Simulation summary

Crystal & System & Method & Rhodium-nitrogen distance in the activated complex (bond being broken) [angstrom] & TS imaginary mode frequency with a frozen slab (absolute value) [cm^-1] & Bader charge on the adsorbate in the transition state (net) [e] & Change in forward activation energy on including zero-point energy [eV] \\
\hline
dissociation RhO(Me-amd)* → RhO* + Me-amd* on the Rh(111) surface & Me-amd: N,N'-dimethylacetamidinate & rev-vdW-DF2 & 3.84 & 64 & -0.79 & 0.01 \\